DFT results

With DFT-r2SCAN, we obtain for P at infinite dilution in B20 CoSi (remark: it replaces Si) a solution enthalpy at the solid solubility limit of 0.69 eV and a ΔV on adding the solute of -0.5 Å³ per solute atom.
Calculations on a (310)-oriented gamma-Li3PO4 surface (terminated by 2 Li (out of Li6P2O4) over O, O, Li4P2O4 (out of Li6P2O4) and O, from the bulk band edges) with DFT-HSE06 yield an electron affinity (EA) of -0.63 eV.